Relaxed structures from a DFT study of the aqueous cleavage of the Si-N bond of Si(NH2)2(OH)-NHSiH3 (a cluster model of silicon nitride) by F⁻; 1 further explicit water

They can include metastable forms and fragments. Learned potentials proposed many of the starting structures.

The reactants' complex (1 F, 11 H, 3 N, 2 O and 2 Si atoms, charge -1, singlet), relaxed in B3LYP-D4 in a continuum of water:
19
pbc="F F F"
N -1.249 -0.146 1.58
Si -0.143 -0.247 0.276
N 1.39 0.068 1.025
O -0.29 0.796 -0.981
N -0.373 -1.775 -0.492
Si -0.51 -2.118 -2.178
F -0.11 3.249 -0.559
O 1.151 2.882 1.698
H -2.217 -0.431 1.45
H -1.18 0.611 2.256
H 1.627 -0.488 1.847
H 2.202 0.104 0.409
H -0.217 1.801 -0.813
H -0.397 -2.589 0.122
H -1.721 -1.515 -2.796
H 0.659 -1.632 -2.959
H -0.595 -3.593 -2.334
H 0.669 3.111 0.856
H 1.302 1.912 1.592

The products' complex (1 F, 11 H, 3 N, 2 O and 2 Si atoms, charge -1, singlet), relaxed in B3LYP-D4 in a continuum of water:
19
pbc="F F F"
N -0.95 1.491 -1.634
Si -0.386 2.063 -0.107
N -1.022 1.079 1.176
O 1.174 2.252 0.012
N 0.387 -1.646 0.814
Si 0.102 -2.464 -0.682
F -1.169 3.521 -0.011
O 2.665 0.136 0.623
H -0.543 0.63 -1.994
H -1.954 1.489 -1.812
H -0.744 1.319 2.128
H -2.023 0.882 1.166
H -0.163 -0.787 0.989
H 0.403 -2.219 1.659
H -1.274 -3.012 -0.861
H 1.054 -3.599 -0.787
H 0.343 -1.503 -1.787
H 2.115 0.945 0.394
H 1.987 -0.573 0.714

An intermediate (1 F, 11 H, 3 N, 2 O and 2 Si atoms, charge -1, singlet), relaxed in B3LYP-D4 in a continuum of water:
19
pbc="F F F"
N -1.041 0.61 -1.338
Si 0.092 -0.144 -0.206
N 1.709 0.578 -0.168
O 0.57 -1.393 -1.367
N -0.413 -1.365 0.947
Si -1.095 -1.095 2.496
F -0.408 1.084 1.004
O 1.029 2.3 -2.335
H -1.781 1.181 -0.935
H -1.434 0.004 -2.055
H 2.487 -0.043 -0.382
H 1.94 1.14 0.649
H 0.93 -1.028 -2.187
H -0.299 -2.335 0.662
H -0.206 -0.382 3.455
H -2.392 -0.363 2.488
H -1.372 -2.434 3.095
H 1.528 1.833 -1.618
H 0.156 1.851 -2.203

An intermediate (1 F, 11 H, 3 N, 2 O and 2 Si atoms, charge -1, singlet), relaxed in B3LYP-D4 in a continuum of water:
19
pbc="F F F"
N 2.259 -0.129 0.158
Si 0.793 -1.018 -0.057
N -0.327 -1.278 1.248
O 0.301 -1.443 -1.591
N -0.155 0.855 -0.349
Si -0.583 1.875 1.033
F 1.607 -2.497 0.236
O -1.899 -0.197 -2.189
H -0.991 0.591 -0.945
H 3.145 -0.622 0.22
H -1.276 -0.917 1.196
H -0.345 -2.213 1.648
H -0.574 -1.009 -1.888
H 2.387 0.849 -0.077
H -0.818 3.268 0.575
H 0.514 1.877 2.024
H -1.829 1.346 1.629
H -2.661 -0.704 -1.874
H 0.453 1.365 -0.998
